amorphous SiO2 with a surface OH density of 4.1 nm⁻², F atom (in F4W; bonded to W; one of 4 alike) of the adsorbed product of the step O-H* + O-WF5* → (O)2WF4* + HF (earlier: WF6 binds at O-H and loses F as HF), surface coverage 0.69 nm⁻² by PBEsol ΔSCF on r²SCAN+rVV10 geometries (remark: its lab check passed, but had no case like this; one small patch, and a learned potential made the glass; the surface is metastable, as it has a lower form; the product may have lower forms) => F 1s XPS binding energy referred to the vacuum level of the surface before adsorption and calibrated to a single measured peak 691.39 eV